{"compound": "F migration along the Ti-terminated Rh(111)/TiN(111) coincidence interface", "system": "16:13 heterointerface supercell, azimuthal angle 13.9°, misfit strain of -0.4% and -0.4% accommodated in TiN", "method": "PBEsol", "remark": "the same calculation in r2SCAN missed its lab check; an idealized interface", "activation energy for diffusion along [-101] (including any defect formation energy) [eV]": 1.80, "activation energy for diffusion along [1-21] (including any defect formation energy) [eV]": 1.80, "change in diffusion activation energy from bulk to boundary (direction of lowest activation energy) [eV]": -0.66, "activation energy of the triple product sδD_gb minus that of bulk diffusion (easiest direction) [eV]": -2.98}
{"compound": "a-In-Zn-O (cation ratio In:Zn = 2:1)", "system": "In atom (bonded to 6 O; to 5 O without the defect; 3.96 Å from the defect) at an O vacancy holding one H (charge +1; as H on metal; the missing O was bonded to 2 In and 2 Zn; nearest metals Zn at 2.2 Å, Zn at 2.3 Å, In at 2.3 Å, In at 2.6 Å and In at 3.0 Å)", "method": "LAK on r²SCAN geometries", "remark": "such values missed their lab check, which had only other elements; a learned potential made the glass", "QCC C_Q for In-115 [MHz]": 206}
{"compound": "H loss from cyclo[CH(O)CHCH2CH2CHCH]* to the surface, giving cyclo[CH(O)CHCHCH2CHCH]* + H*, on Rh(100)", "method": "optB88-vdW//rev-vdW-DF2", "remark": "the same calculation in rev-vdW-DF2 missed its lab check", "energy barrier for the surface reaction from the adsorbed initial state [eV]": 0.24}
{"compound": "YAG (Y3Al5O12)", "space_group": "Ia-3d", "system": "interstitial Ag", "method": "r²SCAN with HSE06 band edges", "remark": "a lower state may be missing; the guest may have taken a host atom's site; a further charge may be stable", "q_min (lowest stable charge state) [e]": -1}
{"compound": "HfZrO4", "space_group": "Pc", "system": "Al on Zr's site next to F on O's site, polar orthorhombic phase, Hf and Zr in alternate (001) planes, charge -2, on the O site with 2 Zr at 2.04 to 2.16 Å and 1 Hf at 2.13 Å, atom: Zr with 6 O at 2.07 to 2.51 Å and 1 F at 2.47 Å, 2.5 Å from the defect", "method": "r2SCAN", "net Bader charge on Zr in the ground state [e]": 2.23, "shift in the QTAIM atomic charge of Zr from its value in the defect-free crystal [e]": -0.44}
{"compound": "(0001)-oriented beta-Si3N4 with surface concentrations of 6.0 NH2/nm2 and 6.0 NH/nm2", "system": "reaction N-H* + AlMeCl2 → N-AlCl2* + CH4 (first ligand exchange), 1.50 nm² surface cell", "method": "HSE06-D3(BJ)//r²SCAN+rVV10 with a ωB97M-V cluster correction", "remark": "not checked against measurements", "pre-reaction adsorption energy (negative = energetically favorable) [eV]": -2.18, "reaction energy from separated reactants to separated products [eV]": -1.42, "relative energy of the adsorbed product state before desorption (separated reactants = 0) [eV]": -1.60, "energy required to desorb the gaseous product [eV]": 0.18}
{"compound": "CoFe (equiatomic iron-cobalt)", "space_group": "Pm-3m", "system": "(112)[-1-11] shear loading, all other σij = 0", "method": "PBEsol", "normal strain εn across the shear plane at γ = 19.2% [%]": 4.0, "normal strain εn across the shear plane at γ = 21% [%]": 4.3}
{"compound": "clean Ru(10-10)", "system": "ordered monolayer of the amine C6H7N (R-NH2 → RNH2*, R = phenyl)", "method": "BEEF-vdW on rev-vdW-DF2 geometries", "remark": "not checked against measurements; a small difference, which magnifies errors; at one density or more, a ring has leant over, and binds through its carbons", "ΔE per added molecule (3.49 → 4.36 molecules/nm², ΔE < 0 favorable) [eV]": -1.0}
{"compound": "periclase (magnesia)", "system": "V_Mg–Ga_Mg, most stable configuration of each charge state", "method": "HSE06", "remark": "not checked against measurements", "E_f(strained) − E_f(unstrained) for q = -1 at EF = E_VBM, hydrostatic ΔV/V0 = -1.5% [meV]": 6, "E_f(strained) − E_f(unstrained) for q = -1 at EF = E_VBM, hydrostatic ΔV/V0 = +1.5% [meV]": -11, "E_f(ε) − E_f(0) for charge state q = -1 with EF at the VBM, biaxial strain ε = -2% in the (001) plane, most favorable orientation [meV]": -92, "E_f(ε) − E_f(0) for charge state q = -1 with EF at the VBM, biaxial strain ε = +2% in the (001) plane, most favorable orientation [meV]": -90, "strain-induced shift in formation energy for the lowest-energy defect orientation, uniaxial stress along [110], -1% strain, q = -1, EF = E_VBM [meV]": -45, "strain-induced shift in formation energy for the lowest-energy defect orientation, uniaxial stress along [110], +1% strain, q = -1, EF = E_VBM [meV]": -56}
{"compound": "Sb atom occupying an Ta site in amorphous Ta40W35Si25", "system": "site-averaged", "method": "r2SCAN", "remark": "a learned potential made the glass", "q_Bader(Sb) [e]": -0.46, "VB(Sb) [Å³]": 20.3, "magnetic moment of the antimony atom, m(Sb) [Bohr magnetons]": 0, "d_min(Sb–X), X = any neighbouring atom [angstrom]": 2.69}
{"compound": "hydroxylated monoclinic ZrO2(-111), with 4.5 bridging OH per nm²", "system": "Cl atom (in ClP; bonded to P; accepting an H bond from O) of reacted PCl3 (split into ClP (on O) and 2 × Cl (on Zr)), coverage 0.75 per nm²", "method": "PBEsol ΔSCF on r²SCAN+rVV10 geometries", "remark": "its lab check passed, but had no case like this; other products may be lower", "Cl 2p3/2 core ionization energy (relative to the vacuum level of the surface with no adsorbate, calibrated using one experimental peak) [eV]": 203.44}
{"compound": "monoclinic (P21/c) ZrO2 with Nd on 6.25% of the cation sites and compensating vacancies on 1.56% of the O sites", "system": "clamped to the polar phase's (111) plane at 0% biaxial strain, in its own lowest orientation, one quasi-random Zr30Nd2O63 cell", "method": "PBEsol", "remark": "not checked against measurements", "energy relative to the polar orthorhombic Pca2_1 film [meV per formula unit]": 54.8}
{"compound": "Se-doped 2H-MoS2 (P63/mmc) with 2.08% of S sites substituted (7.7×10²⁰ cm⁻³)", "system": "periodically doped bulk layered solid, neutral dopants, cell held at the pristine r2SCAN+rVV10 size and shape, no spin-orbit interaction", "method": "r²SCAN on r²SCAN+rVV10 geometries", "remark": "the same calculation in HSE06 missed its lab check", "calculated Eg(doped) − Eg(undoped), taken between host-like band edges [eV]": -0.009}
{"compound": "Ag at the coincidence interface of Mo(110) with N-terminated TiN(111)", "system": "one solute atom per 0.98 nm², matched at 14:13 surface cells, rotated by 0.8°, TiN strained by 0.2% and -2.7%", "method": "r2SCAN", "remark": "not checked against measurements; an idealized interface, with no sites tried inside the TiN", "E_seg,min (from a bulk Mo substitutional site, negative if bound) [eV]": -0.54}
{"compound": "(100) germanium with a 2×1 dimer reconstruction and every dimer atom singly H-terminated", "system": "etch step (*Ge)2(*GeH)GeF + H2O(g) → (*Ge)2GeF(OH) + *GeH2 (H2O breaking the Ge-Ge dimer bond), 1.28 nm² supercell", "method": "rev-vdW-DF2//r²SCAN+rVV10", "remark": "r2SCAN+rVV10 missed its lab check on barriers", "barrier height ΔE‡ above the adsorbed pre-reaction complex [eV]": 1.03}
{"compound": "N (one atom) on suspended graphene containing a divacancy", "method": "RPBE-D3(0) on r²SCAN+rVV10 geometries", "remark": "barely checked against measurements", "binding energy at the most stable site (relative to the free atom, positive if bound) [eV]": 6.71, "energy relative to ½ N2, at its deepest site [eV]": -1.68, "deepest-site energy referenced to an adatom on the defect-free sheet [eV]": -6.05}
{"compound": "O vacancy near the HfO2-on-Si(001) interface after F addition to the defect", "system": "a-HfO2, 1.1 Å from interface 1 = upper Si(001) surface in contact with HfO2", "method": "HSE06", "remark": "one site in one model; includes a wider rearrangement of the stack; not checked against measurements", "binding energy of F referenced to interstitial F (6.0 Å into the amorphous HfO2), Fermi energy at the CBM of Si, positive = bound [eV]": 0.45}
{"compound": "step in which adsorbed cyclo[CH(CH3)CH2CH2CH2CH2] gives up H to the Al-terminated ZrAl3(110) surface of the D0_23 phase, leaving cyclo[C(CH3)CH2CH2CH2CH2]*", "method": "rev-vdW-DF2", "C-H bond length in the transition state (breaking bond) [angstrom]": 1.64, "absolute value of the transition-state imaginary frequency, frozen slab [1/cm]": 1098, "net Bader charge of the adsorbate at the transition state [e]": -0.93, "zero-point energy correction to the forward activation energy [eV]": -0.18}
{"compound": "bare GaAs(110) surface", "system": "band of the Ga-Cl stretch of Cl bonded to Ga (one mode per cell) at the reacting site after the step MoO2Cl2 → MoO2Cl* + Cl*, 1.4 nm² supercell", "method": "rev-vdW-DF2", "remark": "the product may have lower forms", "harmonic frequency [1/cm]": 348}
{"compound": "reaction Mo(CH2CHCH2)Cp(CO)2* + O* → Mo(CH2CHCH2)Cp(CO)* + CO2* on Mo(111)", "method": "harmonic transition-state theory on optB88-vdW//rev-vdW-DF2", "remark": "the same calculation in rev-vdW-DF2 missed its lab check on barriers; the barrier may be far too high, as the path may not begin at the reactant's lowest pose; only an estimate, as no saddle converged", "log₁₀(k1/s⁻¹), forward step, per site with θ = 1 for each adsorbed reactant, T = 200 °C": -4.9, "log₁₀(k1/s⁻¹), forward step, per site with θ = 1 for each adsorbed reactant, T = 300 °C": -1.5, "log₁₀(k1/s⁻¹), forward step, per site with θ = 1 for each adsorbed reactant, T = 400 °C": 0.9}
{"compound": "a-In-Ga-O (cation ratio In:Ga = 1:5)", "system": "O atom (bonded to 3 Ga; 2.77 Å from the defect) at an O vacancy (charge 0; the missing O was bonded to 3 Ga; nearest metals Ga at 1.5 Å, Ga at 1.7 Å, Ga at 1.9 Å, Ga at 3.6 Å and Ga at 3.6 Å)", "method": "HSE06 on r²SCAN geometries", "remark": "such values missed their lab check; a learned potential made the glass; the sign means little, as η is near 1", "electric quadrupole coupling constant C_Q of the O-17 nucleus [MHz]": 4.71}
{"compound": "α-aluminum oxide", "space_group": "R-3c", "system": "F_O–F_O, charge state -1, total spin 1/2, approximate point group C1", "method": "HSE06", "remark": "this charge is never the stable one", "total net spin on aluminum atoms [electrons]": 0.66, "total net spin on fluorine atoms [electrons]": 0.05, "total net spin on oxygen atoms [electrons]": 0.29}
{"compound": "gaseous 1,1-dimethylhydrazine (Me2NNH2)", "system": "N atom (bonded to N and 2 C), free molecule", "method": "CCSD(T) with a fixed core hole on r²SCAN+rVV10 geometries", "N 1s chemical shift referenced to the nitrogen atom bonded to 3 H in the free NH3 molecule [eV]": 0.02}
{"compound": "a-In-Ga-O (cation ratio In:Ga = 1:2)", "system": "O atom (neighbours Ga at 1.84 Å (which has 4 O), In at 2.03 Å (4 O), In at 2.23 Å (4 O); 3.54 Å from the defect) at an O vacancy (charge 0; the missing O was bonded to 1 In and 2 Ga; nearest metals In at 1.6 Å, Ga at 1.7 Å, Ga at 2.4 Å, Ga at 3.2 Å and Ga at 3.7 Å), 1 eV broadening applied, energy calibrant: measured ZnO peak", "method": "LAK with a full core hole on r²SCAN geometries", "remark": "not checked against measurements; a learned potential made the glass", "peak absorption cross section at the oxygen K edge (1st peak out of 4) [Mb]": 0.86, "O K-edge absorption cross section at the 2nd of 4 peaks [Mb]": 0.71, "absolute height of the 3rd of 4 oxygen K-edge absorption peaks [Mb]": 0.72, "O K-edge NEXAFS peak height (absolute cross section, 4th of 4 peaks) [Mb]": 0.54}
{"compound": "fluorite calcium fluoride", "system": "F_i, M_tot = 0 μ_B at q = +1, M_tot = 1 μ_B at q = 0", "method": "HISS", "remark": "the spin is unsure; may be a broken-symmetry spin state; one vibration describes it poorly; such values missed their lab check", "Huang–Rhys factor on the q = +1 potential energy surface, starting from the q = 0 structure": 65, "effective phonon frequency ħΩ for charge state +1 in the +1/0 configuration coordinate diagram [meV]": 26, "Huang–Rhys factor on the q = 0 potential energy surface, starting from the q = +1 structure": 110, "effective phonon frequency ħΩ for charge state 0 in the +1/0 configuration coordinate diagram [meV]": 25, "FWHM at 0 K of the luminescence from electron capture by a centre of charge +1 [eV]": 0.56}
{"compound": "amorphous 4:1:1 indium-gallium-zinc oxide", "system": "O atom (bonded to 4 In; 3.70 Å from the defect) at an O vacancy (charge 0; the missing O was bonded to 4 In; nearest metals In at 1.9 Å, In at 2.2 Å, In at 2.3 Å, In at 2.7 Å and In at 3.9 Å)", "method": "r2SCAN", "remark": "not checked against measurements; a learned potential made the glass; with the core hole its sign may differ", "initial-state O 1s core-level binding energy shift relative to the O average in the defect-free film [eV]": 0.00, "ΔEB(O 1s, initial state) with respect to the same site in the defect-free cell [eV]": -0.16}
{"compound": "clean Al(111)", "system": "band of the Mo-F stretch of F bonded to Al and Mo (the 2nd highest in wavenumber of 3 such; one mode per cell) at the reacting site after the step MoF6 → MoF5* + F*, 1.1 nm² supercell", "method": "rev-vdW-DF2", "remark": "the product may have lower forms", "average length of the stretching bonds [angstrom]": 2.122}
{"compound": "diamond (carbon)", "system": "Fe_i, charge state +2", "method": "PBEsol", "remark": "from a small supercell, whose images affect the defect strongly", "iron–carbon separation for the 8th to 10th closest neighbouring carbon atoms [angstrom]": 1.95, "k_stretch(Fe–C) for the 8th–10th nearest C [eV/Å²]": 12.4}
{"compound": "tetragonal germania", "system": "Tc_Ge, charge +2, spin 1/2, about D2h symmetry, nucleus: Tc with 6 O at 1.88 Å, part of the defect and with the most spin", "method": "PBEsol on HSE06 geometries", "remark": "not checked against measurements; the sign means little, as η is near 1", "CQ(⁹⁹Tc) [MHz]": -33.8}
{"compound": "diffusion of the pair of substitutional Cl and a vacancy on Si sites along the (114)[1-10] symmetric tilt grain boundary in C11b WSi2", "method": "r2SCAN", "remark": "not checked against measurements", "E_segr vs the same defect in bulk WSi2 (<0 = bound) [eV]": -2.94}
{"compound": "single Rh adatom on one-layer WS2", "method": "rev-vdW-DF2", "remark": "the same calculation in r2SCAN+rVV10 missed its lab check on barriers", "hopping diffusion barrier E_hop along the lowest-barrier direction [eV]": 0.811}
{"compound": "rutile cell of 16 TiO2 formula units in which carbon replaces 1 of the titanium atoms", "system": "stress-free, space group Cm, the ideal rutile cell's axes a ≤ b", "method": "LDA", "remark": "the same calculation in r2SCAN+rVV10 missed its lab check; the cell is polar, so this may be a frozen ferroelectric's response; undoped rutile TiO2 comes out much too soft", "soft-mode wavenumber along a [1/cm]": 81, "soft phonon frequency for polarization along b [1/cm]": 86, "c-axis soft-mode frequency [1/cm]": 80, "proportion of the ionic dielectric response along a arising from the soft phonon": 0.40, "soft-mode fraction of the ionic dielectric constant along b": 0.24, "c-axis soft-mode contribution normalized to the c-axis ionic dielectric constant": 0.39}